Calculated properties

We ran SevenNet-l3i5 (machine-learned potential) on Ta2NbN3 (tantalum niobium nitride) (P-6, hexagonal) and found that its elastic constant C44 is 159.9 GPa.
We ran PBEsol on Mg4GeSiO8 (F-43m, cubic) and found that its elastic constant C44 is 121.2 GPa, its Poisson's ratio (Hill average) is 0.243, its longitudinal speed of sound in a polycrystal is 9.007 km/s, its transverse speed of sound in a polycrystal is 5.250 km/s and its elastic Debye temperature is 811.7 K.
When ilmenite-type CoMnO3 is calculated with PBE, the elastic constant C44 is 26.62 GPa, the largest spin moment on one atom is 2.339 μB, the Poisson's ratio (Hill average) is 0.370, the longitudinal speed of sound in a polycrystal is 6.717 km/s, the transverse speed of sound in a polycrystal is 3.052 km/s and the elastic Debye temperature is 482.6 K.
When Ga2CO (P-6m2, hexagonal) is calculated with MACE-MPA-0 (machine-learned potential), the elastic constant C44 is 80.93 GPa, the Poisson's ratio (Hill average) is 0.352, the longitudinal speed of sound in a polycrystal is 6.451 km/s, the transverse speed of sound in a polycrystal is 3.081 km/s and the elastic Debye temperature is 446.8 K.